Computed values

Crystal  Symmetry  Functional  Result
potassium gallium aluminum telluride K₂GaAlTe₄  P4₂/mcm, tetragonal  G0W0 with spin-orbit coupling  calculated band gap 2.28 eV
rubidium potassium calcium hydride Rb₂K₅CaH₄  P4/mmm, tetragonal  DFT (r2SCAN)  volume 42.5 Å³ per atom
scandium aluminum oxide ScAlO₃  R3m, rhombohedral  G0W0 from r²SCAN  least direct gap by G0W0 from r2SCAN 7.11 eV; excess of the least direct gap over the band gap by G0W0 from r2SCAN 0.04 eV
lithium palladium hydride Li₂PdH₄  I4/mmm, tetragonal  r²SCAN+rVV10  change of the mean refractive index with pressure 26.69 10⁻³ per GPa; largest stress-optic coefficient 68 per TPa; largest acousto-optic figure of merit for longitudinal sound 35.83 10⁻¹⁵ s³/kg; largest Brillouin figure n⁷p²/ρv 677.6 10⁻⁹ m² s/kg